A (10-10)-oriented surface of MgTe (magnesium telluride) (#181) (6.5 Å thick film) was studied in r²SCAN, where its surface energy per unit area equals 0.4 J/m².

Within PBE, the (0001) surface of A-type Eu2O3 (P-3m1) (11.9 Å film) is found to have a surface energy per unit area of 0.6 J/m².

Within r²SCAN, a (0 1 0)-oriented surface of CaF<sub>2</sub> (calcium difluoride) (#62) (8.9 Å thick film) is found to have a surface energy per unit area of 0.8 J/m². Measurements on CaF2 (Fm-3m) find a surface energy of 0.45 J/m² (experimental).

Within PBEsol, the (100) surface of CrB-type CaSi (Cmcm) (11.2 Å film) is found to have a surface energy per unit area of 1.1 J/m².

the (0 1 0) K<sub>2</sub>AgTaS<sub>4</sub> surface (#70) (13.5 Å thick film) was studied in PET-OMat-S (machine-learned potential), where its surface energy per unit area equals 0.2 J/m².

the (0 1 0) YTlBr<sub>4</sub> surface (#65) (20.9 Å thick film) was studied in PET-MAD-S 1.6 (machine-learned potential), where its surface energy per unit area equals 0.0 J/m².

the (1 1 0) ordered PbS<sub>0.5</sub>Se<sub>0.5</sub> surface (#123) (9.0 Å thick film) was studied in PET-MAD-S 1.6 (machine-learned potential), where its surface energy per unit area equals 0.3 J/m².

the (0 1 0) MgCdZnO<sub>3</sub> surface (#8) (5.0 Å thick film) was studied in PBEsol, where its surface energy per unit area equals 1.1 J/m².